Computed values

When TiNbPb2As2 (No. 99) is calculated with TM, the V/N is 20.9 Å³/atom. When IrPtCuAl3 (No. 65) is calculated with DFT-PBEsol, the V/N is 13.6 Å³/atom. When CdHfO3 (R-3) is calculated with DFT-PBEsol, the V/N is 13.0 Å³/atom. We ran DFT-PBEsol on Cu4Hg2SnGeSe8 (No. 38) and found that its V/N is 23.5 Å³/atom.